First-principles data

[optB88-vdW//rev-vdW-DF2] SiH₂I₂(ads) → SiHI₂(ads) + H(ads) on Si-terminated tetragonal MoSi₂(112) (remark: the same calculation in rev-vdW-DF2 missed its lab check): energy barrier for the surface reaction from the adsorbed initial state = 0.26 eV, ETS relative to the gas-phase reactant = -0.45 eV